cubic cobalt metal (Fm-3m), Mn-F complex (substitutional Mn and off-center substitutional F on two Co sites), 108-site supercell, 3.76 Å apart, on lattice sites 4.30 Å apart, sharing 2 host neighbours, F beside 4 Co / r²SCAN / d_min(F-Co) 2.09 Å / offset Δr(F) from the lattice site 0.69 Å